Task: estimate the HSEsol result for a (110) film of PtAuGa2 (about 9 Å thick (on the ordered crystal's own axes), with In for the outermost Ga) (remark: doubtful).
Answer: density of states within about 0.2 eV of the Fermi level 0.410 states/eV per atom

Task: estimate the r²SCAN+rVV10 result for a sheet of CaMnCl4 [P2/m] (1 layer).
Answer: calculated band gap 3.35 eV

Q: What does DFT (LDA) give for Ru2B3C [Fmm2]?
A: The volume is 8.5 Å³ per atom.

Task: estimate the DFT (r2SCAN) result for the alpha-Li2IrO3 (010) surface (8.4 Å film).
Answer: surface energy 2.57 J/m²

Task: estimate the r²SCAN+rVV10 result for a neutral S vacancy (next to 4 Zn) in Cd2Zn3S3Se2 [Cm] (30-atom cell, from the pure elements) (remark: doubtful: it includes the strain energy of another functional's geometry).
Answer: formation energy 3.97 eV

Task: estimate the hybrid DFT (HSE06) result for a neutral C interstitial in V6RhCu [Pm-3] (32-atom cell, from the pure elements) (remark: doubtful: it includes the strain energy of another functional's geometry).
Answer: formation energy 0.91 eV

Q: What does r²SCAN+SOC give for a neutral Ti antisite on the Ru site (Ti(Ru)) (site 2 of 2) in Ti3Ru2 [P4/mmm, tetragonal] (40-atom cell, Ru-rich) (remark: doubtful: it includes the strain energy of another functional's geometry)?
A: The formation energy is 3.31 eV.

Q: What does r²SCAN+SOC give for Ta3W2C5 [Immm, orthorhombic]?
A: The density of states within about 0.2 eV of the Fermi level is 0.360 states/eV per atom.

Q: What does DFT (LDA) give for a (100)-cut slab of Ni2Si (about 8 Å thick, with Co for the outermost Ni) (remark: doubtful)?
A: The work function is 5.00 eV.

Q: What does HSE12s give for the Y2Rh2Zn (100) surface [C2/c, monoclinic] (19.1 Å film)?
A: The work function is 3.30 eV.

Q: What does PET-OMat-S (machine-learned potential) give for ordered K1.5Na1.5Sb [Cm, monoclinic]?
A: The volume is 36.6 Å³ per atom.

Task: estimate the DFT (LDA) result for P substituting for O (site 2 of 3) in GeO2 [Ama2] (1 in 24) (remark: doubtful: it includes the strain energy of another functional's geometry).
Answer: substitution energy 4.56 eV